{"compound": "Ag2MgSiTe4", "space_group": "I-4", "method": "HSE06", "computed electronic band gap [eV]": 1.8}
{"compound": "TlPdF6", "space_group": "P-1", "method": "HSE06", "computed electronic band gap [eV]": 2.4}